Compound; Symmetry; Case; Functional; Remark; Result
otherwise H-covered Ge(001)-2×1; -; "reaction SiH2Cl2(g) → SiH2Cl* + Cl* (dissociative adsorption; SiH2Cl goes to the Ge atom and Cl to the Ga atom) at the two atoms of one dimer (bare Ge and bare Ga), 2.56 nm² cell"; HSE06-D3(BJ)//r²SCAN+rVV10; "r2SCAN+rVV10 missed its lab check on barriers; its electronic state is in doubt"; reverse barrier 1.20 eV
4H-SiC; P63mc; Mg atom occupying a Si lattice site paired with Si on the C site, 4H polytype, charge +4, Cs symmetry, local vibrational mode: the 2nd highest of 2 found about its light atoms, mostly of atoms other than the defect's Si, in a phonon gap; RPBE at r²SCAN's lattice; "its lab check passed, but had no case like this; further local modes may be missing"; harmonic wavenumber 631 cm-1